Simulation summary

When a Ga atom (bonded to 4 O; 3.07 Å from the defect) at interstitial H (charge -1; as H on metal; nearest metals Ga at 1.7 Å, Zn at 1.7 Å, Zn at 2.8 Å, Ga at 3.1 Å and Zn at 3.2 Å) in amorphous InGaZnO4 is calculated with HSE06 on r²SCAN geometries (remark: such values missed their lab check; a learned potential made the glass; usually not the lowest form at this charge), the quadrupole coupling C_Q of ⁷¹Ga is 18.8 MHz.